{"formula": "trigonal Ni2Al3", "sg": "P-3m1", "case": "point defect Fe_Ni", "xc": "optB86b-vdW on r2SCAN geometries", "remark": "not checked against measurements", "solution energy (against bulk Fe and bulk Ni) [eV]": 1.08}
{"formula": "PtAl2", "sg": "Fm-3m", "case": "Cd on Al's site", "xc": "RPBE on r2SCAN geometries", "remark": "not checked against measurements", "solution energy (against bulk Cd and bulk Al) [eV]": 1.28}
{"formula": "cubic TaC", "sg": "Fm-3m", "case": "point defect Bi_Ta", "xc": "PBEsol on r2SCAN geometries", "remark": "not checked against measurements", "solution energy (against bulk Bi and bulk Ta) [eV]": 7.80}
{"formula": "tetragonal TiAlN2", "sg": "I4_1/amd", "case": "I at a vacancy trap on the N sublattice, I next to 3 Al, 3 Ti and 10 N, vacancy formation included, I from HI releasing H2, removed N referenced to the pure element", "xc": "RPBE on rescaled r2SCAN geometries", "remark": "not checked against measurements; the small cell strains the trapped impurity, raising its energy", "solution energy (without zero-point energy) [eV]": 11.48, "solution energy (with zero-point energy from r2SCAN) [eV]": 11.52}